DFT-PBEsol gives the (110) surface of Ta8Au (space group I4/mmm) (20.4 Å film) a surface energy σ of 3.0 J m⁻².
r²SCAN+SOC predicts that Sn-site Cd (site 1 of 8) in Au1 Cu1 Sn2 (space group P3m1) (1 in every 24 substituted) (remark: doubtful: it includes the strain energy of another functional's geometry) has a ΔE_sub of 0.0 eV.
HSE03 predicts that Sn-site In in Ag2 Au1 Sn1 (space group P4/mmm) (1 in every 8 substituted) has an average DOS within approximately ±0.4 eV of the Fermi level of 0.272 states/eV per atom.
DFT-HSE06 predicts that a Pd13 Sn2(001) slab (space group P-1) (film thickness 15.4 Å) has a calculated energy gap of 0.0 eV.
optPBE-vdW predicts that the neutral N vacancy (next to 1 Al and 5 Sc) in Al1 In3 N8 Sc4 (space group Pm) (supercell size: 32 atoms, reference: pure elements) (remark: doubtful: it includes the strain energy of another functional's geometry) has an energy of formation of 4.2 eV.
rev-vdW-DF2 gives the neutral Se vacancy (site 1 of 4) in Hf3 S4 Se4 Ta1 (space group Cm) (periodic cell with 24 atoms) an average DOS within approximately ±0.4 eV of the Fermi level of 0.388 states/eV per atom.
SG4 predicts that Hf4RhCu (space group P4/mmm) has an average DOS within approximately ±0.4 eV of the Fermi level of 0.724 states/eV per atom.
PBEsol+U gives the (001) surface of NaCuF3 (space group Pnma) (10.7 Å film) (remark: doubtful: the run may have ended in a false, metastable or unconverged electronic or spin state) a vacuum work function of 6.0 eV.
DFT-HSE06 predicts that Cd3HgS3Te (space group P1) has an a of 4.291 Å, a lattice parameter b of 7.430 Å, a unit-cell edge length c of 8.218 Å, a density of 5.662 g cm⁻³, an average nearest-neighbor distance ⟨dNN⟩ of 2.590 Å and a Hg–neighbour distance averaged over the 4 closest atoms of 2.646 Å.
HSE12s gives SrSm2Al2O7 (space group I4/mmm) a maximum site-projected spin moment of 4.955 μ_B.
PET-OMat-S (machine-learned potential) gives Ca2 Ge1 Sn1 Sr4 Te8 (space group C2/m) a formation enthalpy of -1.3 eV per atom.
DFT-PBEsol gives the neutral Rh vacancy in Al6 Ba1 Rh1 (space group P4/mmm) (supercell size: 32 atoms, reference: pure elements) an energy of formation of 3.2 eV.
DFT-HSE06 gives the (100) surface of AuSn3Sb (space group P21/c) (9.6 Å film) a calculated energy gap of 0.0 eV.
DFT (LDA) gives Cd substituting for Cu in Ba2CuZn (space group P63/mmc) (1 in 8) an average DOS within approximately ±0.4 eV of the Fermi level of 0.669 states/eV per atom.
DFT-HSE06 predicts that Cu3Si2 (space group R-3m) (remark: doubtful: it includes the strain energy of another functional's geometry) has a formation enthalpy of 0.1 eV per atom.
DFT-PBEsol predicts that a Br5 Cs2 Ni1(100) slab (space group I4mm) (film thickness 7.5 Å) has an electron affinity χ of 5.3 eV.
DFT-r2SCAN gives a neutral Y-on-Au antisite defect in Au1 Rh3 Y2 (space group R-3m) (periodic cell with 24 atoms) a mean radial shift ⟨Δr⟩ of the defect's first neighbours (negative if inward) of -0.011 Å and a largest atomic shift in the host crystal of 0.117 Å.
PET-MAD-S 1.6 (machine-learned potential) gives the neutral Cs vacancy (next to 1 As) in As1 Cs4 I1 (space group R-3m) (supercell size: 24 atoms, reference: pure elements) an energy of formation of 1.0 eV.
DFT-r2SCAN predicts that In1 Te4 Tl7 (space group P3m1) has a formation enthalpy of -0.3 eV per atom.
DFT-PBEsol gives an Au1 Ba1 Ge2(100) slab (space group Cmcm) (film thickness 11.8 Å) a vacuum work function of 3.4 eV.
DFT-HSE06 predicts that Al substituting for Pb (site 1 of 2) in SrCaPb2Te4 (space group P2/m) (1 in 8) has a ΔE_sub of 1.4 eV.
DFT-r2SCAN predicts that the (110) surface of YAu4 (space group C2/m) (10.6 Å film) has a surface energy σ of 1.2 J m⁻².
DFT-r2SCAN predicts that the neutral Mg vacancy in Mg1 Ni4 Pr1 (space group F-43m) (periodic cell with 24 atoms) has a total spin magnetic moment of the cell of 5.19 μ_B and a maximum site-projected spin moment of 1.897 μ_B.
EAM (force field) gives an Al2 Cu1 Pt1 Ti2(11-20) slab (space group P-6m2) (film thickness 8.7 Å) a surface energy σ of 1.3 J m⁻².